We ran r2SCAN meta-GGA on NpPd2Ge2 [I4/mmm, No. 139] and found that its maximum integrated spin magnetization within an atomic sphere is 3.84 μB.
We ran r2SCAN meta-GGA on YCr2S4 [Imma, No. 74] and found that its maximum integrated spin magnetization within an atomic sphere is 3.31 μB and its ΔE (lowest non-altermagnetic order minus lowest altermagnetic order) is -19 meV per magnetic atom.
We ran r2SCAN meta-GGA on SrIrO4 [Pbcm, No. 57] and found that its maximum integrated spin magnetization within an atomic sphere is 0.85 μB and its ΔE (lowest non-altermagnetic order minus lowest altermagnetic order) is -18 meV per magnetic atom.
When GdCuAs2 [P4/nmm] is calculated with r2SCAN meta-GGA, the maximum integrated spin magnetization within an atomic sphere is 7.04 μB.
We ran r2SCAN meta-GGA on Ti6ZnAl3 [P21/m] and found that its maximum integrated spin magnetization within an atomic sphere is 0.83 μB.
When TlMn(SO4)2 [P-1, No. 2] is calculated with r2SCAN+U, the maximum integrated spin magnetization within an atomic sphere is 3.41 μB.
When La8CoIn3 [P63mc, No. 186] is calculated with r2SCAN meta-GGA, the maximum integrated spin magnetization within an atomic sphere is 0.91 μB, the mean spin-splitting energy over the uppermost 1 eV of the occupied bands is 0.011 eV, the mean spin splitting ⟨ΔEs⟩ of the empty bands (lowest 1 eV) is 0.010 eV, the max. current spin polarization P_max is 0.0 % and the ΔE (lowest non-altermagnetic order minus lowest altermagnetic order) is 3.8 meV per magnetic atom.
We ran r2SCAN+U on Sr3Co2RhO9 [C2, No. 5] and found that its maximum integrated spin magnetization within an atomic sphere is 2.80 μB.
When ScCo6Al5 [Cmmm] is calculated with r2SCAN meta-GGA, the maximum integrated spin magnetization within an atomic sphere is 0.66 μB.
We ran r2SCAN meta-GGA on V6PdSn [Pm-3, No. 200] and found that its maximum integrated spin magnetization within an atomic sphere is 1.11 μB.
We ran r2SCAN meta-GGA on SrCu(SeO3)2 [C2/c, No. 15] and found that its maximum integrated spin magnetization within an atomic sphere is 0.66 μB and its ΔE (lowest non-altermagnetic order minus lowest altermagnetic order) is -6.3 meV per magnetic atom.
When silver(II) chloride [C2/m, No. 12] is calculated with r2SCAN+rVV10, the maximum integrated spin magnetization within an atomic sphere is 0.35 μB.
When NiScIO6 [P-31c, No. 163] is calculated with r2SCAN meta-GGA, the maximum integrated spin magnetization within an atomic sphere is 1.70 μB, the mean spin-splitting energy over the uppermost 1 eV of the occupied bands is 0.018 eV, the mean spin splitting ⟨ΔEs⟩ of the empty bands (lowest 1 eV) is 0.021 eV and the ΔE (lowest non-altermagnetic order minus lowest altermagnetic order) is 2.9 meV per magnetic atom.
When RbCeSe2 [R-3m, No. 166] is calculated with r2SCAN+rVV10, the maximum integrated spin magnetization within an atomic sphere is 1.01 μB.
We ran r2SCAN+U on Ni2FeSbO6 [R3, No. 146] and found that its maximum integrated spin magnetization within an atomic sphere is 3.97 μB.
When vanadium(III) oxyfluoride [P21/c, No. 14] is calculated with r2SCAN+U, the maximum integrated spin magnetization within an atomic sphere is 1.56 μB and the ΔE (lowest non-altermagnetic order minus lowest altermagnetic order) is -1.5 meV per magnetic atom.
When Co7O2(AsO6)(AsO4) [Imma, No. 74] is calculated with r2SCAN+U, the maximum integrated spin magnetization within an atomic sphere is 2.59 μB, the mean spin-splitting energy over the uppermost 1 eV of the occupied bands is 0.017 eV, the mean spin splitting ⟨ΔEs⟩ of the empty bands (lowest 1 eV) is 0.006 eV and the ΔE (lowest non-altermagnetic order minus lowest altermagnetic order) is 0.0 meV per magnetic atom.
When TaMo2O8 [Cm, No. 8] is calculated with r2SCAN+U, the maximum integrated spin magnetization within an atomic sphere is 0.39 μB.
We ran r2SCAN meta-GGA on Ti12CuZn3 [P4/mmm] and found that its maximum integrated spin magnetization within an atomic sphere is 0.60 μB.
We ran r2SCAN meta-GGA on SrCaMnS3 [Pnma] and found that its maximum integrated spin magnetization within an atomic sphere is 4.00 μB and its ΔE (lowest non-altermagnetic order minus lowest altermagnetic order) is -71 meV per magnetic atom.
When NiFeTeO6 [P42nm, No. 102] is calculated with r2SCAN+U, the maximum integrated spin magnetization within an atomic sphere is 3.90 μB and the ΔE (lowest non-altermagnetic order minus lowest altermagnetic order) is -13 meV per magnetic atom.
We ran r2SCAN meta-GGA on Sc6Co2Cu [Immm, No. 71] and found that its maximum integrated spin magnetization within an atomic sphere is 0.62 μB.
We ran r2SCAN meta-GGA on Co3NiAl4 [P4/mmm, No. 123] and found that its maximum integrated spin magnetization within an atomic sphere is 0.73 μB.
When MgFeB4 [Pbam, No. 55] is calculated with r2SCAN meta-GGA, the maximum integrated spin magnetization within an atomic sphere is 1.07 μB and the ΔE (lowest non-altermagnetic order minus lowest altermagnetic order) is -25 meV per magnetic atom.
When Y3Mn2N6 [I4/mmm] is calculated with r2SCAN meta-GGA, the maximum integrated spin magnetization within an atomic sphere is 2.09 μB.
When Co2Ru2Ir5 [P-1, No. 2] is calculated with r2SCAN meta-GGA, the maximum integrated spin magnetization within an atomic sphere is 1.77 μB.
We ran r2SCAN+rVV10 on Ba14Cu2In4N7 [P2/m, No. 10] and found that its maximum integrated spin magnetization within an atomic sphere is 0.40 μB.
When Zr5CoBi3 [P63/mcm, No. 193] is calculated with r2SCAN meta-GGA, the maximum integrated spin magnetization within an atomic sphere is 1.26 μB and the ΔE (lowest non-altermagnetic order minus lowest altermagnetic order) is -15 meV per magnetic atom.
When Sc2V3O8 [P-1] is calculated with r2SCAN+U, the maximum integrated spin magnetization within an atomic sphere is 1.47 μB.
When Na3Pb2NpS6 [C2/m, No. 12] is calculated with r2SCAN meta-GGA, the maximum integrated spin magnetization within an atomic sphere is 2.42 μB.
When Ti5VS10 [P-1] is calculated with r2SCAN meta-GGA, the maximum integrated spin magnetization within an atomic sphere is 2.03 μB.
We ran r2SCAN meta-GGA on LaCoP [P63/mmc, No. 194] and found that its maximum integrated spin magnetization within an atomic sphere is 1.02 μB.